First-principles data

1. TiV2N (P4/nmm): SCAN mean atomic volume 12 A^3/atom
2. strontium calcium cadmium sulfide (SrCaCdS3) (C2/c), lattice fixed to that of SrCaMgS3: DFT-PBEsol (remark: without LO-TO splitting) maximum zone-center phonon frequency (no LO-TO splitting) 295 cm⁻¹
3. ordered Ge0.7Si0.3 (R3m), ε_biax = +1.6% in the (11-20) plane: DFT-r2SCAN energy difference ΔE with respect to the unstrained lattice 6.384 meV per atom, ⟨σ_∥⟩ (tension positive) 2.847 GPa
4. platinum palladium selenide (PtPdSe4) (C2/m), +1.5% biaxial strain in (100), no Poisson relaxation: rVV10 mean density of states in a window of roughly ±0.2 eV centred on E_F 0.373 states/eV per atom, energy difference ΔE with respect to the unstrained lattice 5.635 meV per atom, ⟨σ_∥⟩ (tension positive) 2.752 GPa